First-principles data

Mg5Pd6Au [Immm] by DFT (r2SCAN) -> average volume of magnesium atoms by Bader partitioning 5.5 Å³, average volume of palladium atoms by Bader partitioning 23.3 Å³, average volume of gold atoms by Bader partitioning 21.1 Å³
L12 LaSn3 [Pm-3m] by DFT (r2SCAN) -> bare intraband plasma frequency ħω_p 7.14 eV, position of the lowest plasmon resonance 13.57 eV, Q_LSP (−ε′/ε″) at 633 nm 0.64, opaque-surface solar absorptance α_sol 25 %, daylight transmittance of a 10 nm film 19 %, average interband contribution to Im(ε) in the 800–2500 nm range 41
Mo2O2(PO4)(P2O7) [P21/c] by r2SCAN+U -> average volume per atom 15.7 Å^3/atom
Ti3Mo2 [I4/mmm] by DFT (r2SCAN) -> bulk modulus 148 GPa
La11Pd4Zn9 [Cmmm] by DFT (r2SCAN) -> La 5d PDOS at EF (states/eV/La atom) 1.09, La 4f PDOS at EF (states/eV/La atom) 0.13, Pd 4d PDOS at EF (states/eV/Pd atom) 0.092, Zn 3d PDOS at EF (states/eV/Zn atom) 0.012
TiPdZn [I4mm] by DFT (r2SCAN) -> Ti 3d PDOS at EF (states/eV/Ti atom) 1.07, Pd 4d PDOS at EF (states/eV/Pd atom) 0.098, Zn 3d PDOS at EF (states/eV/Zn atom) 0.014
Ru6CuP4 [P-6m2] by DFT (r2SCAN) -> average volume per atom 13.3 Å^3/atom
C6H2Cl3OTl [C2/c] by r2SCAN+rVV10 -> average volume of thallium atoms by Bader partitioning 28.9 Å³, average volume of hydrogen atoms by Bader partitioning 6.0 Å³, average volume of carbon atoms by Bader partitioning 9.4 Å³, average volume of oxygen atoms by Bader partitioning 14.1 Å³, average volume of chlorine atoms by Bader partitioning 27.6 Å³
ZrMoCr4 [F-43m] by DFT (r2SCAN) -> ratio of absorption cross-section to particle volume for a small sphere suspended in water at wavelengths of 400 to 700 nm 8.1 μm²/μm³, ratio of absorption cross-section to particle volume for a small sphere suspended in water at wavelengths of 700 to 1350 nm 2.5 μm²/μm³
HoVB4 [Pbam] by DFT (r2SCAN) (remark: metallic, and in good metals electrons carry most of the heat) -> PBEsol Wiedemann-Franz electronic thermal conductivity κel at 300 K 18 W/mK, Pugh ratio (K/G) 1.05, longitudinal sound velocity vL 8.27 km/s, transverse acoustic velocity 5.36 km/s, average acoustic velocity 5.88 km/s, Debye temperature 815 K, κ_min 2.3 W/mK
KYCuBr6 [C2] by r2SCAN+rVV10 -> hole eff. mass (b direction) 16 m0, hole effective mass at 12° from the a axis 20 m0
Sr2NiPdP2 [P-6m2] by DFT (r2SCAN) -> reflectance trough wavelength 540 nm, dip reflectance 44 %